First-principles data

formula; system; functional; remark; work function of the unfunctionalized surface [eV]
bare Cu(111) substrate; ordered monolayer of the thiol C12H26S (R-SH → RS* + ½ H2, R = dodecyl), grafting density 5.21 molecules/nm², 2 per simulation cell; rev-vdW-DF2; not checked against measurements; 5.07
bare W(110) substrate; ordered monolayer of the phosphonic acid C12H24F3O3P (R-PO(OH)2 → RPO3H* + ½ H2, R = 12,12,12-trifluorododecyl), grafting density 3.54 molecules/nm², 1 per simulation cell; optB88-vdW on rev-vdW-DF2 geometries; "not checked against measurements; noisy by about 0.05 eV"; 5.06
bare Mo(110) substrate; ordered monolayer of the carboxylic acid C13H23F3O2 (R-COOH → RCOO* + ½ H2, R = 12,12,12-trifluorododecyl), grafting density 4.77 molecules/nm², 1 per simulation cell; BEEF-vdW on rev-vdW-DF2 geometries; not checked against measurements; 4.79
bare Ru(0001) substrate; ordered monolayer of the sulfonic acid C8H18O3S (R-SO3H → RSO3* + ½ H2, R = octyl), grafting density 3.17 molecules/nm², 1 per simulation cell; optB88-vdW on rev-vdW-DF2 geometries; "not checked against measurements; noisy by about 0.05 eV"; 5.32